At the PBEsol level, ScBi3Ru2O9 (C2/m) (at 5 GPa) shows a density of states N(E) averaged over approximately E_F ± 0.4 eV of 0.457 states/eV per atom, an electron spin polarization in an energy window around E_F of -24.79 % and a largest local magnetic moment (spin contribution) of 0.556 μ_B.

According to r2SCAN+D3(BJ), ordered In0.5Al0.5S0.25Te0.75 (P3m1, no. 156) (+2% (0001) biaxial strain, out-of-plane dimension fixed) has a hole eff. mass (directional harmonic avg.) of 0.295 m_0, a strain energy per atom of 6.715 meV/atom and an avg. in-plane stress (+ = tension) of 1.678 GPa.

According to PBEsol, K3Ag2AuAs2 (C2/m, no. 12) has an atomic volume of 27 Å3/atom.

According to MACE-MPA-0 (machine-learned potential), Ba2FeNbO6 (P4/mmm, no. 123) (P4/mmm before relaxation) (remark: without LO-TO splitting) has a highest-frequency Γ mode without LO–TO splitting of 637 1/cm.